DFT results

## VNbS4 (space group Cmm2)
r2SCAN+rVV10 results
a-axis hole mass m_h,a: 2.4 m₀
m_h* (∥ b): 4.5 m₀
m*_h,∥c: 7.3 m₀

## RuOCl2 (space group Immm)
r2SCAN+rVV10 results
m_h* (∥ b): 0.19 m₀
a-axis hole mass m_h,a: 12 m₀
m*_h,∥c: 28 m₀

## Rb2GeOSeS (space group C2/m)
r2SCAN+rVV10 results
m_h* (∥ b): 0.89 m₀
hole effective mass at 12° from the c* axis: 2.3 m₀
m* of holes at 12° from the a-axis: 4.8 m₀

## HfAgF5 (space group Immm)
r²SCAN results
m*_h,∥c: 1.2 m₀
a-axis hole mass m_h,a: 9.5 m₀
m_h* (∥ b): 44 m₀

## BeRb2H4 (space group Pnma)
r²SCAN results
a-axis hole mass m_h,a: 1.9 m₀
m*_h,∥c: 6.0 m₀
m_h* (∥ b): 11 m₀

## Li3ScIn2O6 (space group C2/m)
r²SCAN results
m_h* at 5° from [101]: 1.1 m₀
m_h* (∥ b): 2.4 m₀
m_h* at 4° from [10−1]: 3.0 m₀

## BaO10 (space group P4/mcc)
r2SCAN+rVV10 results
hole effective mass in the ab plane: 3.4 m₀
m*_h,∥c: 4.6 m₀

## PuLaLi2Se4 (space group P2/m)
r2SCAN+rVV10 results
m_h* (∥ b): 7.5 m₀
m_h* at 3° from [101]: 14 m₀